crystal & symmetry & case & method & remark & result \\
\hline
alpha-quartz SiO2 & P3_221, No. 154 & aluminum-magnesium pair (AlSi–MgSi), in its lowest form at each charge & DFT-r2SCAN & the pair may not be bound; depends on the cell's size; its two charges lie on unlike sites or axes; not checked against measurements & shift per unit pressure of the (-1/-2) defect level measured from the valence band edge, ET − EV -16 meV/GPa; rate of change with pressure of EC − ET for the (-1/-2) level 109 meV/GPa \\
rhombohedral perovskite LaAlO3 & - & calcium-for-lanthanum substitution (CaLa), in its lowest form at each charge & HSEsol & rough, as the host's stress is far from linear; not checked against measurements & shift per unit pressure of the (0/-1) defect level measured from the valence band edge, ET − EV 0 meV/GPa; rate of change with pressure of EC − ET for the (0/-1) level -11 meV/GPa \\
ZnO & - & tin-vacancy pair (SnZn–VZn), in its lowest form at each charge & DFT-HSE06 & energies and stresses disagree on it; not checked against measurements & shift per unit pressure of the (+1/0) defect level measured from the valence band edge, ET − EV -18 meV/GPa; rate of change with pressure of EC − ET for the (+1/0) level 34 meV/GPa \\